First-principles data

At the HISS level, the $\mathrm{W_{Ta}}$ defect in TaNbSi$_{3}$C$_{5}$ (space group #156) (1 out of 4) shows a density of states within about 0.4 eV of the Fermi level of 0.217 states/eV per atom.
At the vdW-DF3-opt2 level, the (001) surface of NbCoGe (space group Pnma) (10.6 Å film) shows a work function of 4.3 eV.